{"compound": "YCo2Ga3", "space_group": "Cmcm", "method": "r²SCAN", "shear modulus [GPa]": 52, "Young's modulus [GPa]": 136}
{"compound": "antiperovskite Co3ZnN", "method": "r²SCAN", "shear modulus [GPa]": 110, "Young's modulus [GPa]": 282}
{"compound": "HfTi2N4", "space_group": "#63", "method": "r2SCAN+rVV10", "shear modulus [GPa]": 173, "Young's modulus [GPa]": 429}
{"compound": "YCrTeO6", "space_group": "#163", "method": "r²SCAN", "shear modulus [GPa]": 80, "Young's modulus [GPa]": 205}
{"compound": "CuVF6", "space_group": "#2", "method": "r2SCAN+U", "shear modulus [GPa]": 27, "Young's modulus [GPa]": 62}
{"compound": "YSbS4", "space_group": "#2", "method": "r2SCAN+rVV10", "shear modulus [GPa]": 13, "Young's modulus [GPa]": 33}
{"compound": "α-CuV2O6", "space_group": "#2", "method": "r2SCAN+U+rVV10", "shear modulus [GPa]": 50, "Young's modulus [GPa]": 129}
{"compound": "Sc4H7", "space_group": "#215", "method": "r²SCAN", "shear modulus [GPa]": 67, "Young's modulus [GPa]": 163}
{"compound": "Sr2BiIrO6", "space_group": "#148", "method": "r²SCAN", "shear modulus [GPa]": 39, "Young's modulus [GPa]": 107}
{"compound": "HgCd4Te5", "space_group": "#82", "method": "r2SCAN+rVV10", "shear modulus [GPa]": 14, "Young's modulus [GPa]": 37}
{"compound": "Rh3Ga", "space_group": "#139", "method": "r²SCAN", "shear modulus [GPa]": 98, "Young's modulus [GPa]": 260}
{"compound": "Nd2ThSi4", "space_group": "Immm", "method": "r²SCAN", "shear modulus [GPa]": 57, "Young's modulus [GPa]": 142}